ZrTiAs [I4/mmm], (110) surface
functional: DFT-r2SCAN
surface energy: 1.8 J m⁻²

Cu2MgSnTe4 [I-42m], (001) surface
functional: r2SCAN+rVV10
surface energy: 0.4 J m⁻²

hafnium zirconium germanide Hf3Zr2Ge3 [Cmcm, no. 63], (312) face
functional: DFT-r2SCAN
surface energy: 1.9 J m⁻²

HoCo4Ni intermetallic [P-6m2, no. 187], (11-21) face
functional: DFT-r2SCAN
surface energy: 2.0 J m⁻²

erbium indium telluride Er2InTe [Cmcm, no. 63], (010) face
functional: DFT-r2SCAN
surface energy: 0.4 J m⁻²

BaMgO2 [R-3m], (21-34) surface
functional: DFT-r2SCAN
surface energy: 0.1 J m⁻²

ScGa15Mo8O48 [Fmm2], (010) surface
functional: DFT-r2SCAN
surface energy: 0.7 J m⁻²

palladium vanadium oxide PdV2O6 [P4_2/mnm, no. 136], (100) face
functional: r2SCAN+U+rVV10
surface energy: 0.9 J m⁻²

Ge3Se2Te [P3m1, no. 156], (10-12) face
functional: r2SCAN+rVV10
surface energy: 0.3 J m⁻²

Hf3Co8Cu [R3m], (01-15) surface
functional: DFT-r2SCAN
surface energy: 2.5 J m⁻²

Zr2RuAl3 intermetallic [P6_3/mmc, no. 194], (10-10) face
functional: DFT-r2SCAN
surface energy: 1.7 J m⁻²

Hf2GeN [P63/mmc], (20-21) surface
functional: DFT-PBEsol
surface energy: 1.8 J m⁻²

FeCo4Ga [P3m1], (11-20) surface
functional: DFT-r2SCAN
surface energy: 2.2 J m⁻²

K2BaMg(PO4)2 [P-3m1], (10-12) surface
functional: DFT-r2SCAN
surface energy: 0.8 J m⁻²

B6C3Nb7 [Cmmm, no. 65], (111) face
functional: DFT-r2SCAN
surface energy: 2.3 J m⁻²

scandium indium sulfide Sc2InS4 [C2/m, no. 12], (20-1) face
functional: DFT-r2SCAN
surface energy: 0.3 J m⁻²